Within HSE06 hybrid DFT, ZrPtAl (P-62m) (uniaxially strained by -1% along [1-100]) is found to have a theoretical band-gap energy of 0.00 eV.

Within HSE06@PBE, Ba2CdN2 (I4/mmm) is found to have a theoretical smallest direct gap of 1.219 eV.